- In6P5As (space group C222): HSE computed widest gap in the density of states around EF 1.187 eV, computed energy gap between occupied and unoccupied states 1.187 eV
- MgScSe2I (space group I-4m2), neutral I vacancy, 25-atom cell: r²SCAN computed widest gap in the density of states around EF 2.149 eV, computed energy gap between occupied and unoccupied states 0.000 eV
- HfTi2GeO8 (space group P2/m), neutral Ge-on-Ti antisite, 24-atom cell: RPBE computed widest gap in the density of states around EF 1.693 eV, computed energy gap between occupied and unoccupied states 1.693 eV
- HfSiC2 (space group P3m1), Al substituting for Si (site 2 of 2), 1 in 8: HSE computed widest gap in the density of states around EF 0.990 eV, computed energy gap between occupied and unoccupied states 0.270 eV, net spin magnetisation per cell 1 μB, maximum local spin moment 0.204 μB